{"compound": "bixbyite In2O3", "space_group": "Ia-3", "system": "Ge migration by the interstitial mechanism, path: the lowest for long-range travel, charge +2", "method": "r2SCAN", "remark": "a rival form or path lies close; not checked against measurements", "minimum eigenvalue of ΔPij = Pij(saddle) − ⟨Pij(ground state)⟩, averaged over orientations, P being the elastic dipole tensor (positive for expansion) [eV]": -2.2, "middle eigenvalue of ΔP = P_saddle − ⟨P_ground state⟩, with ⟨ ⟩ the average over orientations (positive for lattice expansion) [eV]": -0.5, "maximum eigenvalue of the elastic dipole difference P_saddle − ⟨Pgs⟩, with ⟨ ⟩ the average over orientations (positive = expansive) [eV]": 13.9}
{"compound": "reaction 2 Zn(C2H5)2(g) + MoO2F2(g) → Mo(s) + 2 Zn(C2H5)F(g) + C2H4(g) + 2 CO(g) + 3 H2(g)", "method": "RPBE//rev-vdW-DF2", "remark": "this method missed its lab check, putting depositions too far uphill", "ΔE_elec of reaction [eV]": 4.36, "reaction free energy at 200 °C with each gas at 1 bar [eV]": 0.51, "reaction free energy at 300 °C with each gas at 1 bar [eV]": -0.14, "reaction free energy at 400 °C with each gas at 1 bar [eV]": -0.80}
{"compound": "gas-phase dissociative electron attachment e⁻ + In(Me-amd) → In + Me-amd⁻", "system": "Me-amd: N,N'-dimethylacetamidinato", "method": "B2GP-PLYP-D3(BJ)//ωB97X-D3(BJ)", "remark": "not checked against measurements", "thermodynamic energy threshold E_thr at 0 K [eV]": 1.65}
{"compound": "interstitial F in amorphous In-Ga-Zn oxide (In:Ga:Zn = 2:1:2)", "system": "at a site where it rests at charge -1 as a fluoride ion, with F bonded to Zn at 2.06 Å, In at 2.10 Å, Zn at 2.14 Å, Fermi level at the conduction band minimum, against ½F2", "method": "r2SCAN", "remark": "a learned potential made the glass; not checked against measurements; one site in one model; includes a lasting rearrangement of the glass", "defect formation energy, q = -1 [eV]": -2.84}
{"compound": "AlH₂Br adsorbed on Al-terminated γ-TiAl(110)", "method": "optB88-vdW//rev-vdW-DF2", "remark": "the same calculation in rev-vdW-DF2 missed its lab check on binding energies; a bond is so stretched that an adsorbate may be little more than its pieces", "free energy of adsorption with harmonic vibrational contributions at 200 °C and 10 Pa [eV]": -0.77, "free energy of adsorption with harmonic vibrational contributions at 300 °C and 10 Pa [eV]": -0.51, "free energy of adsorption with harmonic vibrational contributions at 400 °C and 10 Pa [eV]": -0.24}
{"compound": "hydrogen-terminated 4H-SiC(112̄0) surface", "system": "reaction SiH2(g) + H* → SiH3* (insertion in a surface bond) at a surface Si atom, 1.07 nm² surface cell", "method": "RPBE//r²SCAN+rVV10", "remark": "not checked against measurements", "Ea (relative to the adsorbed state) [eV]": 0.11, "reverse reaction barrier [eV]": 1.60}
{"compound": "gas-phase dissociative ionization e⁻ + BH2(NEtMe) → BH(NEtMe)⁺ + H + 2 e⁻", "method": "B2GP-PLYP-D3(BJ)//ωB97X-D3(BJ)", "remark": "not checked against measurements", "thermodynamic energy threshold E_thr at 0 K [eV]": 10.61}
{"compound": "MgF2(110)", "system": "reaction Mg* + 2 F* + SiCl4(g) → Mg vacancy + MgFCl(g) + SiFCl3(g) at a top Mg atom (originally bonded to 5 F), 1.58 nm² cell", "method": "r²SCAN+rVV10", "remark": "this method missed its lab check on which materials etch", "net reaction energy per atom removed [eV]": 5.45}
{"compound": "reaction of SiF₃-N(SiH₃)₂ (SiN cluster model) with liquid water to break the Si-N bond", "system": "in neat water with 3 additional explicit waters, associative route", "method": "ωB97M-V/C-PCM//B3LYP-D4", "remark": "this method missed its lab check", "complexation free energy at 25 °C (reactant complex minus separated reactants) [kJ/mol]": 27.2, "ΔG(INT1, adduct) at 25 °C relative to separated reactants [kJ/mol]": 20.5, "Gibbs energy ΔG of transition state 2 (transfer of hydrogen) relative to the infinitely separated reactants at 25 °C [kJ/mol]": 42.5, "ΔG of the second intermediate vs. separated reactants (adduct, 25 °C) [kJ/mol]": 4.2, "Gibbs free energy of TS3 (Si-N bond cleavage) relative to the separated reactants at 25 °C [kJ/mol]": 11.9, "relative Gibbs energy of the post-reaction complex (25 °C, separated reactants as zero) [kJ/mol]": -20.9}
{"compound": "H interstitial in an amorphous In-Zn mixed oxide (In:Zn = 1:2 by moles of metal)", "system": "156-atom supercell, sample 5, EF at the CBM, referenced to ½H₂", "method": "HISS", "remark": "a learned potential made the glass; not checked against measurements; the trap may ionise in a larger cell; includes a lasting rearrangement of the glass", "minimum formation energy across sites in the -1 charge state (O–H configuration with two electrons trapped nearby) [eV]": 0.24}
{"compound": "gas-phase addition pathway from MoO₂Br₂ + NH₃ to MoO(NH₂)(OH)Br₂", "method": "transition-state theory with Eckart tunneling on r²SCAN-D4//ωB97X-D3(BJ)", "remark": "not checked against measurements; may be far slower at low pressure", "log10 of the high-pressure-limit rate constant (cm³ molecule⁻¹ s⁻¹) at 100 °C": -25.4, "log10 of the high-pressure-limit rate constant (cm³ molecule⁻¹ s⁻¹) at 200 °C": -22.9, "log10 of the high-pressure-limit rate constant (cm³ molecule⁻¹ s⁻¹) at 300 °C": -21.3, "log10 of the high-pressure-limit rate constant (cm³ molecule⁻¹ s⁻¹) at 400 °C": -20.1}
{"compound": "bond cleavage in isolated AlCl₂(NCO)⁻ giving AlCl₂⁻ + NCO", "method": "ωB97M-V//ωB97X-D3(BJ)", "remark": "not checked against measurements", "dissociation energy at 0 K [eV]": 4.04}